Formula  Space group  Theory  Magnetic moment [μB per atom]
BiIrS  P213  r²SCAN  0.00
NiV2Te2O10  P-1, #2  r²SCAN  0.00